First-principles data

Crystal	Space group	System	Method	Remark	Result
polar orthorhombic (Pca21) HfO2 with Sc on 6.25% of the cation sites, compensating vacancies on 1.56% of the O sites and uncompensated vacancies on 3.12% of the O sites	-	stress-free, one quasi-random Hf30Sc2O61 cell, uniform polarization reversal through the tetragonal structure	GGA-PBEsol	not checked against measurements	switching barrier 62.2 meV per formula unit; energy of the reversed state relative to the start, with the dopants left in place 13.8 meV per formula unit; spontaneous polarization (half the charge switched along c) 50.6 μC/cm²
α-quartz SiO2	P3221	vacancy of O next to a vacancy of O, charge -1, spin 1/2, about C2 symmetry, nucleus: O with 2 Si at 1.60 to 1.68 Å, 3.83 Å from the atom with the most spin, mean of 2 alike	HSE	-	net p spin on the atom (in its PAW sphere) 0.030 electrons
clean (110)-oriented RuAl surface	-	W atom (in Cl3W; bonded to 3 Cl, and to 2 Ru and 2 Al of the surface) of reacted WCl5 (split into Cl3W (on Al and Ru) and 2 × Cl (on Al and Ru)), 1.00 nm⁻² coverage	PBEsol ΔSCF on r2SCAN+rVV10 geometries	not checked against measurements; other products may be lower; less sure for a transition metal in a compound	core-level W 4f7/2 binding-energy shift (relative to W bonded to 6 F in gaseous WF6, after adding the adsorbate-free surface's work function) -7.86 eV
gaseous GeCl(NH2)2⁺	-	singlet, cation of: diamidochlorogermanium	ωB97X-D3(BJ)	-	zero-point energy 1.473 eV; lowest harmonic wavenumber 174 cm-1; highest harmonic wavenumber 3703 cm-1